First-principles data

Crystal & Case & Theory & Remark & Lower limit of log10(uptake rate on TiN(100) / uptake rate on HfO$_{2}$) at 150 °C & Lower limit of log10(uptake rate on TiN(100) / uptake rate on HfO$_{2}$) at 250 °C & Lower limit of log10(uptake rate on TiN(100) / uptake rate on HfO$_{2}$) at 350 °C & Upper limit of lg(R_TiN(100)/R_HfO$_{2}$) at T = 150 °C & Upper limit of lg(R_TiN(100)/R_HfO$_{2}$) at T = 250 °C & Upper limit of lg(R_TiN(100)/R_HfO$_{2}$) at T = 350 °C \\
\hline
pristine TiN(100) against an amorphous HfO$_{2}$ surface carrying 6.7 OH groups per nm² & initial uptake of tetrakis(dimethylamido)hafnium after the inhibitor bis(dimethylamino)dimethylsilane (100 Pa; a full layer wherever it stays), precursor at 10 Pa & transition-state theory on r²SCAN+rVV10 (no better than guessing on published processes) & this method missed its lab check on sticking probabilities; first steps on ideal surfaces, not a film's selectivity; one patch of a glass that a learned potential made; the limits are for a further step that takes 1 s or no time; this approach missed its lab check on selectivity; uptake on HfO2 is rough; uptake on TiN(100) is rough & -24.6 & -22.4 & 10.5 & -17.2 & -13.8 & 14.1 \\